## Cs2GeTe3 (C2/m)
DFT-HSE06 results
calculated direct band gap: 1.65 eV
calculated band gap including spin-orbit coupling: 1.49 eV
D_calc: 4.13 g/cc
ΔE vs. competing phases: 0 meV/atom

## ordered Mg0.5Cd0.5O (I-42d, #122)
DFT-HSE06 results
calculated direct band gap: 2.65 eV
D_calc: 5.06 g/cc
ΔE vs. competing phases: 73 meV/atom

## RuP2O6 (C2/c, #15)
DFT-HSE06 results
calculated direct band gap: 3.65 eV
calculated band gap including spin-orbit coupling: 3.59 eV

## SbO(AsO4) (P21/c)
DFT-HSE06 results
calculated direct band gap: 3.58 eV
calculated band gap including spin-orbit coupling: 3.58 eV